Computed values

compound & symmetry & case & theory & remark & result \\
\hline
h-boron nitride & - & $\mathrm{Mg_{B}}$–$\mathrm{O_{N}}$ pair, at the measured lattice, charge 0 & r²SCAN & such values missed their lab check & initial-state N 1s core-level binding energy shift relative to the pristine crystal for an atom 1.9 Å from the defect center -2.37 eV; initial-state N 1s core-level binding energy shift relative to the pristine crystal for an atom 2.0 Å from the defect center -2.36 eV; average change in nitrogen 1s binding energy from its perfect-crystal value for 2 atoms 2.7 Å from the defect center (initial-state approximation) 0.12 eV; initial-state N 1s core-level binding energy shift relative to the pristine crystal for an atom 3.0 Å from the defect center 1.15 eV; average change in nitrogen 1s binding energy from its perfect-crystal value for 2 atoms 3.4 Å from the defect center (initial-state approximation) 0.21 eV \\
wurtzite aluminium nitride & #186 & $\mathrm{Hf_{Al}}$–$\mathrm{O_{N}}$ pair, charge -2 & r²SCAN & such values missed their lab check & average change in nitrogen 1s binding energy from its perfect-crystal value for 2 atoms 3.7 Å from the defect center (initial-state approximation) -1.10 eV; initial-state N 1s core-level binding energy shift relative to the pristine crystal for an atom 3.8 Å from the defect center -0.89 eV \\
wurtzite GaN & P63mc & Zn on Ga's site next to a vacancy of N, charge 0 & r²SCAN & such values missed their lab check & average change in nitrogen 1s binding energy from its perfect-crystal value for 3 atoms 2.5 Å from the defect center (initial-state approximation) -0.30 eV; average change in nitrogen 1s binding energy from its perfect-crystal value for 5 atoms 3.3 Å from the defect center (initial-state approximation) 0.14 eV; initial-state N 1s core-level binding energy shift relative to the pristine crystal for an atom 4.1 Å from the defect center -0.04 eV \\